Computed values

Crystal	Symmetry	System	Theory	Remark	Result
Y4C5	Pbam	-	rev-vdW-DF2	-	electronic DOS in a window of about ±0.4 eV centered on the Fermi energy 0.363 states/eV per atom
intermetallic Ti3TaPt2Al6	Imm2	V_{Ti}× (next to 10 Al and 2 Ti), supercell of 24 atoms	HSE06	doubtful: the average over energy may be far from the value at the Fermi level itself, and can even change the other way	electronic DOS in a window of about ±0.4 eV centered on the Fermi energy 0.483 states/eV per atom
NbVAl6	P4/mmm	W substituting for V, 1 in 4	PBEsol	-	electronic DOS in a window of about ±0.4 eV centered on the Fermi energy 0.253 states/eV per atom
intermetallic Ti2NbMn3	P4/mmm	Mn_{Ti}×, supercell of 24 atoms	r2SCAN	doubtful	electronic DOS in a window of about ±0.4 eV centered on the Fermi energy 0.759 states/eV per atom; spin polarisation of the electronic states near the Fermi level -46.78 %; total spin magnetic moment of the cell 14.47 μ_B; largest atomic spin magnetic moment 3.717 μ_B
intermetallic Ta3Ru4Cu	Pmmm	V_{Ru}× (next to 2 Cu, 6 Ru and 6 Ta), supercell of 32 atoms	PBEsol	-	electronic DOS in a window of about ±0.4 eV centered on the Fermi energy 0.505 states/eV per atom
intermetallic Ti2CuAl3	R-3m	Ti_{Cu}×, supercell of 48 atoms	HSE06	-	electronic DOS in a window of about ±0.4 eV centered on the Fermi energy 0.591 states/eV per atom
TiNb2Ge6	C222	neutral Ge vacancy (next to 5 Ge, 2 Nb and 3 Ti), 36-atom cell	LDA	-	electronic DOS in a window of about ±0.4 eV centered on the Fermi energy 0.405 states/eV per atom
Ti3Nb3Al10	Cmmm	Ta substituting for Nb (next to 12 Al), 1 in 6	PBEsol	-	electronic DOS in a window of about ±0.4 eV centered on the Fermi energy 0.540 states/eV per atom